{"formula": "Mo3Rh", "sg": "#223", "xc": "SevenNet-0 (machine-learned potential)", "ΔEf [eV per atom]": -0.16}
{"formula": "KYIn2I5Cl", "sg": "#1", "xc": "HISS", "computed Eg^dir [eV]": 3.796}